At the SevenNet-0 (machine-learned potential) level, CoCuW2P4 [P-3m1] shows an E_f of -0.37 eV/atom. According to AM05, KScC2O6 [R-3] (remark: doubtful: it includes the strain energy of another functional's geometry) has an E_f of -2.13 eV/atom. At the hybrid DFT (HSE06) level, InGeTe2 [R-3m] shows an E_f of -0.17 eV/atom. At the hybrid DFT (HSE06) level, CsRb3TlBr5 [P1] shows an E_f of -1.75 eV/atom.